Simulation summary

formula & system & theory & remark & conduction band minimum below the vacuum level [eV] \\
\hline
GaSe & freestanding sheet, bilayer, one layer rotated by 180°, Se at the hollow site & PBEsol+D3(BJ) & - & 4.15 \\
PbI2 & sheet & r2SCAN+D3(BJ) & - & 3.60 \\
InTe & freestanding sheet & r2SCAN+D3(BJ) & - & 3.76 \\
GeSe2 & sheet & r2SCAN+D3(BJ) & - & 5.69 \\
BiSbSeTe2 & sheet & HSE03 & doubtful & 4.36 \\
CdSc$_{2}$Se$_{4}$ & freestanding sheet, bilayer, 0° twist, Se atop Sc & PBE+D3(BJ) & - & 4.12 \\
SnSb$_{2}$Se$_{2}$Te$_{2}$ & freestanding sheet & r2SCAN & doubtful & 4.71 \\
WO$_{2}$ & freestanding sheet, bilayer, one layer rotated by 180°, O at the hollow site & PBE & - & 5.10 \\
Sb2SeTe2 & sheet & PBE+D3(BJ) & doubtful & 4.56 \\
ordered In$_{0.5}$Ga$_{0.5}$S$_{0.5}$Se$_{0.5}$ & freestanding sheet, bilayer, 0° twist, S atop Se & LDA & doubtful & 4.41 \\
ZrSSe & freestanding sheet, double layer, interlayer rotation 180°, S–S eclipsed across the interface & LDA & - & 5.52 \\
ordered In$_{0.5}$Ga$_{0.5}$Se$_{0.5}$Te$_{0.5}$ & freestanding sheet, bilayer, 0° twist, Se atop Te & LDA & doubtful & 4.60 \\
InSe & freestanding sheet, bilayer, 0° twist, Se atop In & PBE+D3(BJ) & - & 4.56 \\
BiInSeTe$_{2}$ & freestanding sheet, double layer, interlayer rotation 180°, Te at the Se top site & LDA & doubtful & 5.33 \\
Ge2SbBiSe5 & sheet, two layers, parallel, Se over Sb & RPBE & doubtful & 4.28 \\
BiSbSe$_{2}$Te & freestanding sheet, double layer, interlayer rotation 180°, Se at the Te top site & PBE+D3(BJ) & - & 4.66 \\